First-principles data

HSE06 gives Sn on B's site beside a vacancy of N in free-standing monolayer h-BN (remark: depends on the cell's size; not checked against measurements) a formation energy when neutral (from α-Sn, α-B and N2 gas) of 8.75 eV.

rev-vdW-DF2 gives substitutional Cl at the S site in a freestanding 2H-MoS$_{2}$ monolayer under a tensile biaxial strain of 4% (remark: depends on the cell's size; a carrier spreads over the cell; not checked against measurements) a formation energy when neutral (from Cl2 gas and α-S) of 0.77 eV.

rev-vdW-DF2 gives Co_W–V_S complex in free-standing monolayer 2H-WS$_{2}$ (remark: not checked against measurements) a formation energy when neutral (from hcp Co, bcc W and α-S) of 5.03 eV.

HSE06 predicts that Te vacancy in freestanding monolayer 2H-MoTe$_{2}$ (remark: not checked against measurements) has a formation energy when neutral (from solid Te) of 2.63 eV, a formation energy when neutral (Mo-rich) of 2.13 eV and a formation energy when neutral (Te-rich) of 2.63 eV.

r²SCAN+rVV10 gives Pd adsorbed on free-standing monolayer 1T-PtSe$_{2}$ (remark: not checked against measurements) a formation energy when neutral (from fcc Pd) of 1.73 eV.

rev-vdW-DF2 predicts that Sb on Sn's site in free-standing monolayer 1T-SnSe2 (remark: a lower bound, as the guest's own compounds aren't counted; not checked against measurements) has a formation energy when neutral (Sn-rich, with Sb from solid Sb) of 0.71 eV and a formation energy when neutral (Se-rich, with Sb from solid Sb) of -0.10 eV.

rev-vdW-DF2 gives Pb_In in free-standing monolayer InSe (remark: not checked against measurements) a formation energy when neutral (from fcc Pb and solid In) of 1.19 eV.

rev-vdW-DF2 predicts that Nb substitution at W paired with a neighbouring H adatom, free-standing 2D 2H-WSe$_{2}$ (remark: the same atoms are lower as another defect; a lower bound, as the guest's own compounds aren't counted; not checked against measurements) has a formation energy when neutral (W-rich, with Nb from bcc Nb and H from H2 gas) of -0.22 eV and a formation energy when neutral (Se-rich, with Nb from bcc Nb and H from H2 gas) of -1.70 eV.

r²SCAN+rVV10 predicts that Se-substitutional Cr in freestanding ML 2H-MoSe$_{2}$ (remark: a lower bound, as the guest's own compounds aren't counted; not checked against measurements) has a formation energy when neutral (Mo-rich, with Cr from bcc Cr) of 2.67 eV and a formation energy when neutral (Se-rich, with Cr from bcc Cr) of 3.70 eV.

r²SCAN+rVV10 predicts that Pd_Pt in free-standing monolayer 1T-PtS$_{2}$ (remark: not checked against measurements) has a formation energy when neutral (from fcc Pd and fcc Pt) of 0.60 eV.

r²SCAN+rVV10 predicts that the O$_{2}$-on-Se defect in unsupported monolayer GaSe (remark: a lower bound, as the guest's own compounds aren't counted; not checked against measurements) has a formation energy when neutral (Ga-rich, with O from O2 gas) of -5.24 eV and a formation energy when neutral (Se-rich, with O from O2 gas) of -3.98 eV.

r²SCAN+rVV10 gives an adatom of F on the Se face of free-standing Janus 2H-MoSSe monolayer (remark: not checked against measurements) a formation energy when neutral (from F2 gas) of -0.68 eV.

r²SCAN+rVV10 gives O on Te's site in free-standing monolayer GaTe (remark: not checked against measurements) a formation energy when neutral (from O2 gas and solid Te) of -1.49 eV.

r²SCAN+rVV10 predicts that monolayer puckered SnS (free-standing) containing Sn_S (remark: not checked against measurements) has a formation energy when neutral (from α-Sn and α-S) of 2.76 eV, a formation energy when neutral (Sn-rich) of 1.99 eV and a formation energy when neutral (S-rich) of 3.53 eV.

HSE06 gives interstitial Hf inside the layer in free-standing monolayer 1T-HfSe2 (remark: depends on the cell's size; the same atoms are lower as another defect; not checked against measurements) a formation energy when neutral (from hcp Hf) of 2.28 eV, a formation energy when neutral (Hf-rich) of 2.28 eV and a formation energy when neutral (Se-rich) of 6.93 eV.

r²SCAN+rVV10 gives As_Sn in free-standing monolayer 1T-SnS$_{2}$ (remark: a lower bound, as the guest's own compounds aren't counted; not checked against measurements) a formation energy when neutral (Sn-rich, with As from solid As) of 2.01 eV and a formation energy when neutral (S-rich, with As from solid As) of 0.63 eV.